## gas-phase insertion reaction of SiF2 with W(CH3)6 giving W(SiF2CH3)(CH3)5
transition-state theory with Eckart tunneling on r²SCAN-D4//ωB97X-D3(BJ) (ωB97X-V for some structures) results
remark: the same calculation in ωB97M-V missed its lab check on rates; overstated, as the saddle lies below the reactants; may be far slower at low pressure
log10 rate constant (cm3 molecule-1 s-1, 100 °C, high-P limit): -14.8
log10 rate constant (cm3 molecule-1 s-1, 200 °C, high-P limit): -14.8
log10 rate constant (cm3 molecule-1 s-1, 300 °C, high-P limit): -14.8
log10 rate constant (cm3 molecule-1 s-1, 400 °C, high-P limit): -14.8

## tetragonal (P42/nmc) HfO2 with Y on 6.25% of the cation sites and P on 6.25% of the cation sites, stress-free, one quasi-random Hf28Y2P2O64 cell
r²SCAN+rVV10 results
remark: the tetragonal cell is distorted, and is tetragonal only on average
mean Z* of Y: 3.96 e
mean Z* of Hf: 5.21 e
mean Z* of P: 4.04 e
mean Z* of O: -2.53 e

## initially clean rutile SnO2(110) with 4.7 adsorbed HF molecules per nm², 1.29 nm² cell
r²SCAN+rVV10 results
remark: sensitive to the slab's thickness
Q_Bader (mean) of added H bound to 1 O: 0.66 e
mean H-O bond distance for added H coordinated to 1 O: 0.992 Å

## amorphous In-Ga-Zn oxide (In:Ga:Zn = 3:2:1), O atom (bonded to 1 Ga and 2 Zn; 3.19 Å from the defect) at interstitial H (charge -1; as a hydroxyl; nearest metals In at 2.4 Å, Zn at 2.4 Å, In at 2.5 Å, Ga at 2.6 Å and In at 3.1 Å)
DFT (r2SCAN) results
remark: not checked against measurements; a learned potential made the glass; metals trap two of the electrons, and in HSE06 such forms are almost never as stable as charge +1; without the cell's charged background, about 0.2 eV higher per unit of positive charge; with the core hole its sign may differ
O 1s binding energy shift in the initial-state approximation, relative to the O mean in the pristine film: -0.17 eV
O 1s binding energy shift in the initial-state approximation, relative to the same atom without the defect: 0.11 eV